Calculated properties

crystal; space group; functional; result
Ga2AlPAs2; I-4m2; PBEsol; calculated smallest direct gap 1.272 eV
KBiSe2; No. 160; PBEsol; mean electron effective mass 0.17 electron masses